DFT results

Calculations on Cu3VS3Te (space group R3m) with LDA+U yield a directional harmonic mean hole mass ⟨1/m_h*⟩⁻¹ of 0.518 m0, a VRH shear modulus G of 26.35 GPa, a Young's modulus E in the Hill approximation of 66.52 GPa, an elastic modulus C11 of 78.71 GPa and an elastic modulus C12 of 27.17 GPa.